## Ni₃Pt₆AuB in Cmcm, #63
DFT (r2SCAN) results
largest atomic moment: 1.03 μB
magnetisation: 0.00 T
size of the spin polarisation at Fermi level: 0.00 %
lead of parallel spins over the best other order: -5.5 meV per magnetic atom

## cadmium sulfide in P4/nmm, #129
hybrid DFT (HSE06) results
theoretical least direct gap: 2.03 eV
theoretical band gap with spin-orbit coupling: 2.02 eV
measured: CdS (P63mc): band gap 2.4 eV (bulk); CdS (hexagonal (greenockite)): band gap 2.42 eV (direct)

## LaAuSn in F4̄3m, #216, (110) face
DFT (r2SCAN) results
surface energy: 1.13 J/m²

## potassium stannate in Pnma, #62
hybrid DFT (HSE06) results
theoretical least direct gap: 3.94 eV
theoretical band gap with spin-orbit coupling: 3.94 eV

## Ba₂MgZnAs₂F₂ in P4̄m2, #115
DFT (r2SCAN) results
shear modulus: 31 GPa
Young's modulus: 78 GPa

## Be₂GeSiAs₄ in P222₁, #17
r2SCAN+rVV10 results
magnetic moment: 0.00 μB per atom

## Ba₈La₄Cu₃O₆N₆ in Immm, #71
DFT (r2SCAN) results
shear modulus: 38 GPa
Young's modulus: 99 GPa

## Ba₂Pt₂O₅ in P2₁/m, #11
r2SCAN+U results
formation energy: -1.72 eV per atom

## monoclinic Gd₄Al₂O₉
DFT (r2SCAN) results
bulk modulus: 137 GPa

## GdFeSc30Te16Se32 in Fmm2, (001) surface
r2SCAN+rVV10 results
remark: may be polar
surface energy: 0.78 J/m²

## Sr2Ca3V3O13 in P63/m
r2SCAN+U results
magnetic moment: 0.00 μB per atom

## (CO2)(TeF6) in Cmmm, (021) surface
r2SCAN+rVV10 results
surface energy: 0.12 J/m²

## Ba₅As₃O in I4/mcm, #140
hybrid DFT (HSE06) results
theoretical band gap: 0.82 eV

## Ti₂GaGe₃ in Pmma, #51, (110) face
DFT (r2SCAN) results
work function: 4.27 eV

## Ta₂WAu in P4/nmm, #129
DFT (r2SCAN) results
density: 17.98 g/cm³
energy above competing phases: 18 meV/atom
cohesive energy: 6.92 eV/atom
states at Fermi level: 0.52 per eV per atom

## Be₃TeSe₂ in Imm2, #44
hybrid DFT (HSE06) results
complexity factor of the holes in HSE06: 1.6
hole mass in HSE06, in the lightest direction: 0.18 mₑ
hole mass in HSE06, in the heaviest direction: 2.22 mₑ
least vertical distance from the holes' band to the next, near its edge, in HSE06: 0.24 eV
assured complexity factor of the holes in HSE06: 1.6
assured density-of-states mass of the holes in HSE06: 0.52 mₑ